Calculated properties

According to r²SCAN, an O atom (bonded to 2 In and 2 Zn at 1.99 to 2.19 Å) in a-In-Zn-O (cation ratio In:Zn = 5:1) (defect-free, quenched sample 3) (remark: such values missed their lab check; a learned potential made the glass) has an oxygen-17 quadrupolar coupling C_Q of 1.31 MHz and an asymmetry parameter η of the electric field gradient tensor of 0.62.